Calculated properties

r2SCAN meta-GGA gives Sc4FePt3 (space group P4/mmm) a sizes of spin moments (with spin-orbit coupling, Fe) of 2.39 μB and a net spin moment (with spin-orbit coupling) of 1.31 μB per formula unit.
r²SCAN+U predicts that Ba3NiO9RuSb (space group No. 164) has a sizes of spin moments (with spin-orbit coupling, Ni) of 1.72 μB and a sizes of spin moments (with spin-orbit coupling, Ru) of 1.42 μB.
r²SCAN+U predicts that Cl5F4Pu4 (space group No. 87) has a sizes of spin moments (with spin-orbit coupling, Pu) of 4.84 μB and a net spin moment (with spin-orbit coupling) of 22.45 μB per formula unit.
r2SCAN meta-GGA gives Ca2Sn4Y3 (space group No. 14) a sizes of spin moments (with spin-orbit coupling, Y) of 0.12 μB and a net spin moment (with spin-orbit coupling) of 0.95 μB per formula unit.
r²SCAN+rVV10 gives KMn2Cr3Te8 (space group C2/m) a sizes of spin moments (with spin-orbit coupling, Mn) of 4.14 μB, a sizes of spin moments (with spin-orbit coupling, Cr) of 3.24 μB, a sizes of spin moments (with spin-orbit coupling, Te) of 0.16 μB and a net spin moment (with spin-orbit coupling) of 17.34 μB per formula unit.
r²SCAN+U gives O6PbPuSc (space group No. 163) a sizes of spin moments (with spin-orbit coupling, Pu) of 1.14 μB.
r²SCAN+rVV10 predicts that RbNp2Cl8 (space group P-1) has a sizes of spin moments (with spin-orbit coupling, Np) of 3.16 μB and a net spin moment (with spin-orbit coupling) of 6.74 μB per formula unit.
r2SCAN meta-GGA gives HfNbMnCo (space group F-43m) a sizes of spin moments (with spin-orbit coupling, Co) of 1.43 μB and a net spin moment (with spin-orbit coupling) of 1.17 μB per formula unit.